Q: What does HSE06 ΔSCF on r2SCAN geometries give for an O atom (neighbours Ga at 1.78 Å (which has 4 O), Zn at 1.89 Å (4 O), Zn at 1.96 Å (6 O); 3.32 Å from the defect) at an O vacancy (charge +2; the missing O was bonded to 1 Ga and 2 Zn; nearest metals Ga at 2.0 Å, Ga at 3.0 Å, Zn at 3.0 Å, Zn at 3.0 Å and Ga at 3.1 Å) in amorphous InGaZnO4 cooled from the melt at 270 K/ps (remark: not checked against measurements; a learned potential made the glass; includes a lasting rearrangement of the glass; without the cell's charged background, about 0.2 eV higher per unit of positive charge)?
A: The core-level O 1s binding-energy shift (relative to its element's mean in the defect-free film) is 0.47 eV.

Task: estimate the PBEsol + Boltzmann transport with a constant mean free path result for ScAgGe (P-62m) (r2SCAN structure) (remark: the same calculation in r2SCAN missed its lab check; the mean Hall coefficient's sign depends on the scattering that is assumed; so anisotropic that a polycrystal's value can lie far from the mean).
Answer: ordinary weak-field Hall coefficient at 295 K (negative if electron-like) (field along a) -26.2 ×10⁻¹⁰ m³/C, ordinary weak-field Hall coefficient at 295 K (negative if electron-like) (field along c) 60.1 ×10⁻¹⁰ m³/C and ordinary weak-field Hall coefficient at 295 K (negative if electron-like) (averaged over directions) 2.55 ×10⁻¹⁰ m³/C

Q: What does transition-state theory on HSE06-D3(BJ)//r2SCAN+rVV10 give for Hf(NO3)4 adsorbed on Cu2O(100) with bridging OH at an areal density of 5.6/nm², standing in for copper's native oxide (1.43 nm² cell) (remark: not checked against measurements)?
A: The Arrhenius activation energy of molecular desorption (250 °C) is 1.59 eV, the log10 of the rate constant of molecular desorption in s⁻¹ (150 °C) is 0.7, the log10 of the rate constant of molecular desorption in s⁻¹ (250 °C) is 4.3, the log10 of the rate constant of molecular desorption in s⁻¹ (350 °C) is 6.8 and the log10 of the rate constant of molecular desorption in s⁻¹ (450 °C) is 8.5.

Q: What does DFT-r2SCAN give for an In atom (bonded to 6 O; 3.06 Å from the defect) at interstitial H (charge -1; as H on metal; nearest metals Ga at 1.5 Å, In at 1.9 Å, In at 3.1 Å, Ga at 3.2 Å and Ga at 3.2 Å) in amorphous oxide of In and Ga in the atomic ratio 1:1 (remark: not checked against measurements; a learned potential made the glass; usually not the lowest form at this charge; without the cell's charged background, about 0.2 eV higher per unit of positive charge; with the core hole its sign may differ)?
A: The initial-state In 1s binding-energy shift (relative to its element's mean in the defect-free film) is -0.52 eV and the initial-state In 1s binding-energy shift (relative to the same atom without the defect) is -0.65 eV.